Computed values

| Formula | Space group | Method | Real part of the dielectric function at 633 nm | Im(ε) at 633 nm |
|---|---|---|---|---|
| Al11S16 | P-4m2, No. 115 | DFT (r2SCAN) | 4.7 | 0.16 |